With DFT-r2SCAN, we obtain for monoclinic In2GaSb3 [Pm] a length of lattice vector a of 7.880 Å, a unit cell dimension b of 4.533 Å and a cell parameter along the c axis of 11.12 Å.
Calculations on rhombohedral Y3InN4 [R-3m] with DFT-r2SCAN yield a length of lattice vector a of 3.443 Å and a cell parameter along the c axis of 33.05 Å.
With DFT-PBEsol, we obtain for tetragonal LiAgS [P42/mmc] a length of lattice vector a of 4.203 Å, a cell parameter along the c axis of 5.902 Å, a mass per unit volume of 4.679 g cm⁻³, an average nearest-neighbour interatomic distance of 2.568 Å and a mean Ag–neighbor distance (10 nearest neighbors) of 2.806 Å.
Calculations on Al5GaN6 [P31m] with DFT-PBEsol yield a length of lattice vector a of 5.412 Å and a cell parameter along the c axis of 5.029 Å.